r²SCAN+rVV10 predicts that MoO2Cl2 adsorbed on a full inhibitor layer of HCOOH (bound by HCOOH → CHO2* + ½ H2; 5.6 per nm²) on clean TiN(100) (simulation cell cross-section 1.78 nm²) (remark: not checked against measurements) has a molecular adsorption energy (negative if bound) of -0.60 eV.
rev-vdW-DF2//r²SCAN+rVV10 gives WCl5 adsorbed on amorphous SiO2 with 4.1 OH per 100 Å² of surface (simulation cell cross-section 1.45 nm²) (remark: not checked against measurements; one patch of a glass that a learned potential made; the slab has a lower form) a molecular adsorption energy (negative if bound) of -0.98 eV.
optB88-vdW//r²SCAN+rVV10 predicts that H2O adsorbed on a full inhibitor layer of methanesulfonic acid (bound by MeSO3H + NH2* → CH3SO3* + NH3; 3.4 per nm²) on a-Si3N4 with 4.3 NH2/nm² and 4.3 NH/nm² (simulation cell cross-section 1.16 nm²) (remark: r2SCAN+rVV10 missed its lab check on layers' densities and losses; one patch of a glass that a learned potential made; the slab has a lower form) has a molecular adsorption energy (negative if bound) of -0.62 eV.
r²SCAN+rVV10 predicts that (cyclopentadienyl)trimethoxohafnium adsorbed on a full inhibitor layer of (dimethylamino)trimethylsilane (bound by SiMe3(NMe2) → SiC5H14N* + ½ H2; 1.9 per nm²) on bare Ru(0001) (1.57 nm² cell) (remark: not checked against measurements) has a molecular adsorption energy (negative if bound) of -0.39 eV.
r²SCAN+rVV10 predicts that GeCl4 adsorbed on H-terminated Si(100)-(2×1), one H per surface dimer atom (simulation cell cross-section 1.18 nm²) (remark: not checked against measurements) has a molecular adsorption energy (negative if bound) of -0.32 eV.
rev-vdW-DF2//r²SCAN+rVV10 gives dichlorobis(cyclopentadienyl)hafnium adsorbed on a full inhibitor layer of aniline (bound by aniline → C6H6N* + ½ H2; 2.0 per nm²) on W(110) (clean surface) (simulation cell cross-section 1.48 nm²) (remark: not checked against measurements) a molecular adsorption energy (negative if bound) of -0.89 eV.
HSE06-D3(BJ)//r²SCAN+rVV10 predicts that MoO2Cl2 adsorbed on a full inhibitor layer of iodoethane (bound by EtI + H* → C2H5* + HI; 4.5 per nm²) on amorphous Al2O3 with 7.2 OH per 100 Å² of surface (simulation cell cross-section 1.11 nm²) (remark: not checked against measurements; one patch of a glass that a learned potential made; the slab has a lower form) has a molecular adsorption energy (negative if bound) of -1.06 eV.
ωB97M-V//r²SCAN+rVV10 predicts that aniline adsorbed on aminated m-HfO2(001) (3.8 μ-NH2 and 3.8 μ-OH per nm²) (simulation cell cross-section 1.06 nm²) (remark: not checked against measurements; the slab has a lower form) has a molecular adsorption energy (negative if bound) of -1.11 eV.
rev-vdW-DF2//r²SCAN+rVV10 predicts that MoO2Cl2 adsorbed on a full inhibitor layer of bis(dimethylamino)dimethylsilane (bound by SiMe2(NMe2)2 + 2 H* → SiC4H13N* + C2H7N; 2.0 per nm²) on model native oxide of W: a-WO3, 4.1 OH nm⁻² (simulation cell cross-section 1.46 nm²) (remark: not checked against measurements; one patch of a glass that a learned potential made; other bonds change too) has a molecular adsorption energy (negative if bound) of -0.72 eV.
r²SCAN+rVV10 gives bis(ethylcyclopentadienyl)ruthenium adsorbed on a full inhibitor layer of (dimethylamino)trimethylsilane (bound by SiMe3(NMe2) + H* → SiC3H9* + C2H7N; 2.8 per nm²), less one molecule per cell, on Cu2O(100) with a bridging OH density of 5.6 nm⁻², as a model of the native oxide on Cu (simulation cell cross-section 1.43 nm²) (remark: not checked against measurements) a molecular adsorption energy (negative if bound) of -0.87 eV.
optB88-vdW//r²SCAN+rVV10 gives (dimethylamino)trimethylsilane adsorbed on amorphous Ta2O5 with 4.7 OH per 100 Å² of surface (simulation cell cross-section 1.27 nm²) (remark: not checked against measurements; one patch of a glass that a learned potential made; the slab has a lower form) a molecular adsorption energy (negative if bound) of -1.40 eV.
rev-vdW-DF2//r²SCAN+rVV10 predicts that (cyclopentadienyl)tris(dimethylamido)hafnium adsorbed on a full inhibitor layer of acetic acid (bound by AcOH → C2H3O2* + ½ H2; 6.7 per nm²) on Cu(111) (clean surface) (simulation cell cross-section 1.48 nm²) (remark: not checked against measurements) has a molecular adsorption energy (negative if bound) of -0.50 eV.
rev-vdW-DF2//r²SCAN+rVV10 gives tricarbonyl(trimethylenemethane)ruthenium adsorbed on a full inhibitor layer of aniline (bound by aniline → C6H6N* + H*; 4.5 per nm²), less one molecule per cell, on bare C54-TiSi2(001) slab (simulation cell cross-section 1.57 nm²) (remark: not checked against measurements; the slab has a lower form) a molecular adsorption energy (negative if bound) of -0.57 eV.
optB88-vdW//r²SCAN+rVV10 predicts that ethanol adsorbed on Mo(110) (clean surface) (simulation cell cross-section 1.12 nm²) (remark: not checked against measurements) has a molecular adsorption energy (negative if bound) of -0.96 eV.
r²SCAN+rVV10 predicts that bis(ethylcyclopentadienyl)ruthenium adsorbed on a full inhibitor layer of acetylacetone (enol) (bound by Hacac → C5H7O2* + ½ H2; 2.7 per nm²), less one molecule per cell, on Co(0001) (clean surface) (simulation cell cross-section 1.47 nm²) (remark: not checked against measurements) has a molecular adsorption energy (negative if bound) of -1.01 eV.